Computed values

* low-density amorphous InGaZnO4 (4.75 g/cm³), O atom (bonded to 2 In, 1 Ga and 1 Zn; 3.06 Å from the defect) at interstitial H (charge -1; as a hydroxyl; nearest metals Zn at 2.5 Å, In at 2.6 Å, Zn at 2.6 Å, In at 3.0 Å and Zn at 3.0 Å): HSE06 on r2SCAN geometries (remark: such values missed their lab check; a learned potential made the glass; it may ionize in a larger cell; metals trap two of the electrons, and in HSE06 such forms are almost never as stable as charge +1) nuclear quadrupole coupling constant C_Q of ¹⁷O -2.87 MHz